Simulation summary

[GGA-PBEsol] Ba3MgZn2Cu6 [C2/m] (remark: doubtful): density of states within about 0.4 eV of the Fermi level = 0.515 states/eV per atom
[N12] TiSi4TaC6 [P3m1], (10-10) in-plane biaxial strain of +2.4% (remark: doubtful: the average over energy may be far from the value at the Fermi level itself, and can even change the other way): density of states within about 0.4 eV of the Fermi level = 0.192 states/eV per atom
[HSE06] BaSrCu3O5 [Amm2]: density of states within about 0.4 eV of the Fermi level = 0.214 states/eV per atom, energy of mixing from Sr2Cu3O5 and Ba2Cu3O5 in the Cmmm structure = 13.12 meV/atom
[HSE06] RhInSn [Ima2]: density of states within about 0.4 eV of the Fermi level = 0.376 states/eV per atom, highest zone-centre vibration of the computed cell = 228.1 cm⁻¹, energy of mixing from RhSn2 and RhIn2 in the I4/mcm structure = 5.873 meV/atom
[r²SCAN] Fe3GaSb2 [P6/mmm]: density of states within about 0.4 eV of the Fermi level = 0.616 states/eV per atom, highest zone-centre vibration of the computed cell = 234.9 cm⁻¹, largest spin moment on one atom = 2.639 μB
[r²SCAN] NbSiSe [P4/nmm]: density of states within about 0.4 eV of the Fermi level = 0.413 states/eV per atom
[TM] C15 TiCo2: density of states within about 0.4 eV of the Fermi level = 1.393 states/eV per atom
[MS-PBEl] FeCo3Al2 [P4/mmm]: density of states within about 0.4 eV of the Fermi level = 0.285 states/eV per atom, spin polarisation near the Fermi level = 22.67 %, largest spin moment on one atom = 2.918 μB
[r²SCAN] MgMn3AuSn [R3m] (remark: not the ground state; doubtful): density of states within about 0.4 eV of the Fermi level = 1.048 states/eV per atom, highest zone-centre vibration of the computed cell = 264.8 cm⁻¹
[AM05] Sc3HfTa2P6 [C2/m], using the Sc3HfZr2P6 cell parameters: density of states within about 0.4 eV of the Fermi level = 0.414 states/eV per atom
[optB88-vdW] Ba3Fe2S6 [I4/mmm] (remark: not the ground state): density of states within about 0.4 eV of the Fermi level = 0.719 states/eV per atom, spin polarisation near the Fermi level = -59.35 %, largest spin moment on one atom = 3.293 μB
[HSE06] Au4Ca4Bi3Sb [P-43m]: density of states within about 0.4 eV of the Fermi level = 0.065 states/eV per atom, shear modulus (Hill average) = 28.89 GPa, Young's modulus (Hill average) = 74.20 GPa, highest zone-centre vibration of the computed cell = 190.3 cm⁻¹, energy of mixing from AuCaBi and AuCaSb in the F-43m structure = 1.756 meV/atom, Poisson's ratio (Hill average) = 0.284
[r²SCAN] Nb5VAl2 [I4/mmm]: density of states within about 0.4 eV of the Fermi level = 0.699 states/eV per atom, highest zone-centre vibration of the computed cell = 321.3 cm⁻¹, energy of mixing from V3Al and Nb3Al in the P4/mmm structure = 29.23 meV/atom
[GGA-PBEsol] FeIn2 [Fmmm], using the FeSn2 cell parameters: density of states within about 0.4 eV of the Fermi level = 0.720 states/eV per atom, highest zone-centre vibration of the computed cell = 237.5 cm⁻¹, largest spin moment on one atom = 1.901 μB
[HSE06] NbV2S3 [R32]: density of states within about 0.4 eV of the Fermi level = 0.546 states/eV per atom
[r²SCAN] BaWO3 [Pm-3m]: density of states within about 0.4 eV of the Fermi level = 0.348 states/eV per atom
[GGA-PBEsol] Ti5MoAl2C4 [P-3m1]: density of states within about 0.4 eV of the Fermi level = 0.346 states/eV per atom, shear modulus (Hill average) = 137.6 GPa, Young's modulus (Hill average) = 327.6 GPa, elastic constant C11 = 376.3 GPa, elastic constant C12 = 85.57 GPa, elastic constant C13 = 88.68 GPa
[r²SCAN] FeIr3 [R-3m]: density of states within about 0.4 eV of the Fermi level = 0.870 states/eV per atom, spin polarisation near the Fermi level = 24.85 %, largest spin moment on one atom = 3.276 μB
[r²SCAN+rVV10] PdNi2ZnCd2 [I4mm]: density of states within about 0.4 eV of the Fermi level = 0.385 states/eV per atom, energy of mixing from PdNi2Zn3 and PdNi2Cd3 in the P4/mmm structure = 31.82 meV/atom
[MS2] Ga7N3Sb4 [R3]: density of states within about 0.4 eV of the Fermi level = 0.154 states/eV per atom
[mBEEF] Ni8Li3Cu [P-3m1]: density of states within about 0.4 eV of the Fermi level = 0.650 states/eV per atom, spin polarisation near the Fermi level = -55.55 %, largest spin moment on one atom = 0.733 μB
[GGA-PBEsol] B7N5As2 [I-4m2], using the B7N5P2 cell parameters: density of states within about 0.4 eV of the Fermi level = 0.059 states/eV per atom
[WC] YSc2Pt6Pd3 [C2/m]: density of states within about 0.4 eV of the Fermi level = 0.702 states/eV per atom
[GGA-PBEsol] MnP-type PdGe [Pnma]: density of states within about 0.4 eV of the Fermi level = 0.270 states/eV per atom, highest zone-centre vibration of the computed cell = 238.0 cm⁻¹